Calculated properties

Compound & Space group & System & Method & Remark & Result \\
\hline
aqueous-phase Si–Sb bond cleavage of SiH2(OH)–SbH2 by the NH2O⁻ anion (cluster model of Si doped with Sb) & - & plus 3 explicit H2O, etchant conc. 1 M, proceeding associatively & ωB97M-V/C-PCM//B3LYP-D4 & this method missed its lab check; the change with temperature is unreliable & log10 of the Eyring rate per bond in s⁻¹ (80 °C, 1 mol/L of etchant) 7.0 \\
the gas-phase dissociation W(CO)4(thf) → W(CO)4 + THF & - & thf: tetrahydrofuran & B2GP-PLYP-D3(BJ)//ωB97X-D3(BJ) & not checked against measurements & bond dissociation energy at 0 K 1.73 eV \\
elementary step N2* → 2N* on Ir(111) in the presence of 7.8 NH* per nm² & - & in-plane cell area 1.03 nm² & harmonic transition-state theory on rev-vdW-DF2 & this method missed its lab check on clean surfaces' barriers; the layer rearranges into a higher form than its reference, and a lower one may exist; the layer has a lower arrangement that the search missed & log10 of the forward rate constant in s⁻¹ (200 °C) -24.6; log10 of the forward rate constant in s⁻¹ (300 °C) -18.2; log10 of the forward rate constant in s⁻¹ (400 °C) -13.7 \\
OsAl & Pm-3m & Hf migration by the vacancy mechanism, on Al's site, paired with a vacancy of Al & PBEsol on r2SCAN geometries & not checked against measurements; in the lowest pair an atom of Os has filled the Al vacancy and left its own site empty & solute-vacancy binding energy (positive if they attract) 0.17 eV \\